Computed values

| compound | symmetry | case | theory | result |
|---|---|---|---|---|
| Y4RuIr | No. 15 | V_Ru (q = 0), periodic cell with 24 atoms | BEEF-vdW | DOS within ~0.4 eV of EF 0.949 states/eV per atom |
| TiW2 | No. 139 | - | GGA-PBEsol | DOS within ~0.4 eV of EF 0.956 states/eV per atom |
| CuAl5 | No. 187 | Cu_Al (q = 0) (site 2 of 3), periodic cell with 24 atoms | r2SCAN meta-GGA | DOS within ~0.4 eV of EF 0.374 states/eV per atom |
| Ba2Sr3InGa5 | No. 187 | Sc_Sr (14-fold site), on 1 of 12 sublattice sites | r2SCAN meta-GGA | DOS within ~0.4 eV of EF 0.562 states/eV per atom |
| Ba2Zn7In | No. 21 | Sr_Ba, on 1 of 6 sublattice sites | r2SCAN+SOC | DOS within ~0.4 eV of EF 0.534 states/eV per atom |
| BaPd2Al9 | No. 191 | Al_Pd (q = 0), periodic cell with 24 atoms | MS2 | DOS within ~0.4 eV of EF 0.400 states/eV per atom |
| La4PtSeS2 | No. 10 | Br_S (site 1 of 2), on 1 of 8 sublattice sites | vdW-DF-C09 | DOS within ~0.4 eV of EF 0.664 states/eV per atom |
| Ba2Zn4In3Sn | P-4m2 | - | WC | DOS within ~0.4 eV of EF 0.411 states/eV per atom |
| Y2C2Se | No. 2 | Zr_Y, on 1 of 12 sublattice sites | rev-vdW-DF2 | DOS within ~0.4 eV of EF 0.297 states/eV per atom |
| PdAu9Ag2 | No. 123 | V_Ag (q = 0), periodic cell with 24 atoms | r2SCAN+SOC | DOS within ~0.4 eV of EF 0.308 states/eV per atom |
| ScCu4ZnAl2 | No. 123 | Cd_Al (8-fold site), on 1 of 8 sublattice sites | GGA-PBEsol | DOS within ~0.4 eV of EF 0.377 states/eV per atom |
| CrGa4 | Im-3m | - | GGA-PBEsol | DOS within ~0.4 eV of EF 0.256 states/eV per atom |
| CoAl5 | No. 164 | Ge_Al (site 2 of 3), on 1 of 20 sublattice sites | rVV10 | DOS within ~0.4 eV of EF 0.534 states/eV per atom; spin polarisation near the Fermi level -13.93 %; total spin magnetic moment of the cell 1.927 μ_B; largest atomic spin magnetic moment 0.568 μ_B |
| SrMg2YAu4 | No. 166 | - | OFR2 | DOS within ~0.4 eV of EF 0.512 states/eV per atom |
| TiNi3Si4 | Pm | neutral Si vacancy (site 2 of 4), 32-atom cell | r2SCAN meta-GGA | DOS within ~0.4 eV of EF 0.517 states/eV per atom |
| gamma-TiAl | P4/mmm | Lu substituting for Ti, 1 in 16 | GGA-PBEsol | DOS within ~0.4 eV of EF 0.898 states/eV per atom |